{"formula": "Ba1 Br5 Cu1", "sg": "C2/c, no. 15", "xc": "r2SCAN+rVV10", "hole mass (at 8° from [10−1]) [m_e]": 0.42, "hole mass (along b) [m_e]": 1.6, "hole mass (at 4° from [101]) [m_e]": 2.8}
{"formula": "Ni1 Pt1 Sn2 Zr2", "sg": "Pm, no. 6", "xc": "r2SCAN meta-GGA", "hole mass (along b) [m_e]": 0.75, "hole mass (at 2° from a) [m_e]": 0.97, "hole mass (at 2° from the normal to the ab plane) [m_e]": 4.0}
{"formula": "Ag1 Cl6 I1 Na2", "sg": "P1, no. 1", "xc": "r2SCAN+rVV10", "hole mass (at 9° from [011]) [m_e]": 0.62, "hole mass (at 11° from the normal to the bc plane) [m_e]": 3.0, "hole mass (at 7° from [01−1]) [m_e]": 5.2}
{"formula": "Al1 As2 Cs2 Na1", "sg": "Ibam, no. 72", "xc": "r2SCAN+rVV10", "hole mass (along c) [m_e]": 1.2, "hole mass (along a) [m_e]": 1.8, "hole mass (along b) [m_e]": 19}
{"formula": "Cs1 O8 S2 Sc1", "sg": "P-3m1, no. 164", "xc": "r2SCAN meta-GGA", "hole mass (in the ab plane) [m_e]": 4.4, "hole mass (along c) [m_e]": 11}
{"formula": "N2 O5 Zr4", "sg": "I4cm, no. 108", "xc": "r2SCAN meta-GGA", "hole mass (in the ab plane) [m_e]": 4.0, "hole mass (along c) [m_e]": 0.94}
{"formula": "Bi1 O3 Y1", "sg": "C2/c, no. 15", "xc": "r2SCAN meta-GGA", "hole mass (at 15° from the normal to the bc plane) [m_e]": 3.6, "hole mass (along b) [m_e]": 6.6, "hole mass (at 15° from c) [m_e]": 8.9}
{"formula": "I1 O1 Ti1", "sg": "Pmmn, no. 59", "xc": "r2SCAN+U+rVV10", "hole mass (along a) [m_e]": 1.5, "hole mass (along b) [m_e]": 4.7, "hole mass (along c) [m_e]": 16}
{"formula": "C20H5F5", "sg": "P-1, no. 2", "xc": "r2SCAN+rVV10", "hole mass (at 18° from [1−10]) [m_e]": 11, "hole mass (at 25° from the normal to the bc plane) [m_e]": 24}
{"formula": "Br8 K3 Mn1 Rb3", "sg": "R-3m, no. 166", "xc": "r2SCAN+U+rVV10", "hole mass (in the ab plane) [m_e]": 12, "hole mass (along c) [m_e]": 23}
{"formula": "Li7 O6 Ta1", "sg": "R3, no. 146", "xc": "r2SCAN meta-GGA", "hole mass (in the ab plane) [m_e]": 5.7, "hole mass (along c) [m_e]": 0.93}
{"formula": "RbCeBr3", "sg": "Pnma", "xc": "r2SCAN+U", "hole mass (along c) [m_e]": 3.5, "hole mass (along b) [m_e]": 4.0, "hole mass (along a) [m_e]": 6.5}
{"formula": "C9H20N4", "sg": "Cmc21", "xc": "r2SCAN+rVV10", "hole mass (along c) [m_e]": 22}
{"formula": "B12 Br12 Cs2", "sg": "R-3, no. 148", "xc": "r2SCAN+rVV10", "hole mass (in the ab plane) [m_e]": 17, "hole mass (along c) [m_e]": 31}
{"formula": "Ag1 F8 Zn3", "sg": "Cm, no. 8", "xc": "r2SCAN meta-GGA", "hole mass (along c) [m_e]": 1.4, "hole mass (along b) [m_e]": 4.2, "hole mass (normal to the bc plane) [m_e]": 38}
{"formula": "Hf1 Li4 O6 Ru1", "sg": "C2, no. 5", "xc": "r2SCAN meta-GGA", "hole mass (along a) [m_e]": 2.2, "hole mass (along b) [m_e]": 23}
{"formula": "Cl6 In1 Li2 Tl1", "sg": "R-3, no. 148", "xc": "r2SCAN+rVV10", "hole mass (in the ab plane) [m_e]": 3.2, "hole mass (along c) [m_e]": 0.99}
{"formula": "C4H16Cl4CuN6", "sg": "C2/c, no. 15", "xc": "r2SCAN+rVV10", "hole mass (at 3° from c) [m_e]": 3.3, "hole mass (at 3° from the normal to the bc plane) [m_e]": 20, "hole mass (along b) [m_e]": 29}
{"formula": "C15H13N3O4", "sg": "P21, no. 4", "xc": "r2SCAN+rVV10", "hole mass (along b) [m_e]": 4.9, "hole mass (at 24° from [101]) [m_e]": 48}
{"formula": "Rb3NaPbO4", "sg": "P21/c", "xc": "r2SCAN meta-GGA", "hole mass (along b) [m_e]": 15, "hole mass (along a) [m_e]": 18, "hole mass (normal to the ab plane) [m_e]": 31}
{"formula": "Ca2 P2 Zn1", "sg": "P63/mmc, no. 194", "xc": "r2SCAN meta-GGA", "hole mass (in the ab plane) [m_e]": 0.80, "hole mass (along c) [m_e]": 1.8}
{"formula": "Ag5 Ba2 Se6 Y1", "sg": "C2/m, no. 12", "xc": "r2SCAN+rVV10", "hole mass (along b) [m_e]": 0.38, "hole mass (at 24° from [10−1]) [m_e]": 1.0, "hole mass (at 11° from [101]) [m_e]": 2.0}
{"formula": "C14H12Cl2N2", "sg": "P21/c, no. 14", "xc": "r2SCAN+rVV10", "hole mass (at 3° from c) [m_e]": 16, "hole mass (along b) [m_e]": 19}
{"formula": "Ba1 La1 O6 Pu1", "sg": "P-31c, no. 163", "xc": "r2SCAN meta-GGA", "hole mass (in the ab plane) [m_e]": 9.8, "hole mass (along c) [m_e]": 2.5}
{"formula": "Bi1 Br6 K1 Pb1", "sg": "P-31c, no. 163", "xc": "r2SCAN+rVV10", "hole mass (in the ab plane) [m_e]": 10, "hole mass (along c) [m_e]": 2.5}
{"formula": "Ca3 Mo1 N4", "sg": "Pnma, no. 62", "xc": "r2SCAN meta-GGA", "hole mass (along b) [m_e]": 1.0, "hole mass (along a) [m_e]": 3.1, "hole mass (along c) [m_e]": 22}
{"formula": "C12H11CdN9O3", "sg": "C2, no. 5", "xc": "r2SCAN+rVV10", "hole mass (along c) [m_e]": 13, "hole mass (along b) [m_e]": 22}
{"formula": "Ag1 F8 Hg2 Y1", "sg": "I422, no. 97", "xc": "r2SCAN meta-GGA", "hole mass (in the ab plane) [m_e]": 9.1}
{"formula": "Bi1 Pu1 Rb2 Te4", "sg": "P2/m, no. 10", "xc": "r2SCAN+rVV10", "hole mass (along b) [m_e]": 0.22, "hole mass (along c) [m_e]": 28}
{"formula": "Cs6BaBr8", "sg": "R-3", "xc": "r2SCAN+rVV10", "hole mass (in the ab plane) [m_e]": 7.9}
{"formula": "Fe1 O5 V2", "sg": "Cmcm, no. 63", "xc": "r2SCAN+U", "hole mass (along a) [m_e]": 2.0, "hole mass (along b) [m_e]": 9.1, "hole mass (along c) [m_e]": 15}
{"formula": "K2WO2(P2O7)", "sg": "C2/c", "xc": "r2SCAN meta-GGA", "hole mass (at 11° from the normal to the ab plane) [m_e]": 35}